{"compound": "α-stannous selenide", "method": "r2SCAN+rVV10", "average Bader volume of Sn [Å³]": 24.2, "average Bader volume of Se [Å³]": 30.1}
{"compound": "Rb2DyBiSe4", "space_group": "P2/m, no. 10", "method": "r2SCAN+rVV10", "remark": "4f levels left out", "hull distance [meV atom⁻¹]": 0.0, "density ρ [g/cm^3]": 5.78}
{"compound": "CoSn4", "space_group": "I41/acd, no. 142", "method": "r²SCAN", "average Bader volume of Co [Å³]": 14.6, "average Bader volume of Sn [Å³]": 24.2}
{"compound": "ZrCoCu", "space_group": "Cmcm, no. 63", "method": "r²SCAN", "partial DOS of Zr 4d states at EF per eV and Zr atom": 0.89, "partial DOS of Co 3d states at EF per eV and Co atom": 0.64, "partial DOS of Cu 3d states at EF per eV and Cu atom": 0.18}
{"compound": "Ag3BrCl3", "space_group": "P21/m, no. 11", "method": "HSE", "calculated Eg [eV]": 0.00}
{"compound": "Rb2Cd2Se2S", "space_group": "C2/m, no. 12", "method": "r2SCAN+rVV10", "EFG tensor eigenvalue Vzz for Rb [×10²¹ V/m²]": 5.54, "asymmetry parameter η of the Rb EFG tensor": 0.21, "magnitude of e²qQ/h at the Rb site [MHz]": 17.9, "highest Rb NQR frequency [MHz]": 9.00, "EFG tensor eigenvalue Vzz for Cd [×10²¹ V/m²]": 4.98, "asymmetry parameter η of the Cd EFG tensor": 0.94}
{"compound": "Hf2MoPd", "space_group": "P4/mmm, no. 123", "method": "r²SCAN", "remark": "metallic, and in good metals electrons carry most of the heat", "carrier thermal conductivity at 300 K according to the Wiedemann–Franz law [W/(m·K)]": 43, "K/G": 2.69, "vl [km/s]": 4.37, "transverse speed of sound [km/s]": 2.18, "average sound speed v_avg [km/s]": 2.44, "Debye temperature (ΘD) [K]": 277, "glass limit of κ_lat [W/(m·K)]": 0.70}
{"compound": "Ti2Mn5AlB2", "space_group": "P4/mbm", "method": "r²SCAN", "Mn–B nearest-neighbor distance [angstrom]": 2.12, "Mn–Al nearest-neighbor distance [angstrom]": 2.53, "Ti–B nearest-neighbor distance [angstrom]": 2.56}
{"compound": "C8H12FeK2N12", "space_group": "R-3, no. 148", "method": "r2SCAN+rVV10", "me* (∥ ab) [m_0]": 10, "electron effective mass along the c axis [m_0]": 3.2}
{"compound": "Li3Ba2CdBi4", "space_group": "P-4m2", "method": "r2SCAN+rVV10", "bare Drude plasma energy [eV]": 4.44, "minimum Drude plasma frequency over polarization directions [eV]": 0.14, "lowest bulk plasmon energy [eV]": 10.93, "solar energy absorption of an opaque layer [%]": 54, "luminous transmittance T_lum for a 10 nm thin film [%]": 39, "spectral extent of optical hyperbolicity [eV]": 1.01}
{"compound": "Ca2Pt2ZnSn3", "space_group": "Cm, no. 8", "method": "r²SCAN", "mean Bader effective charge QB of Ca [e]": 1.39, "mean Bader effective charge QB of Pt [e]": -1.53, "mean Bader effective charge QB of Zn [e]": 0.14, "mean Bader effective charge QB of Sn [e]": 0.05}
{"compound": "CeHS", "space_group": "P63/mmc, no. 194", "method": "r²SCAN", "average Bader volume of Ce [Å³]": 19.0, "average Bader volume of H [Å³]": 7.7, "average Bader volume of S [Å³]": 25.5}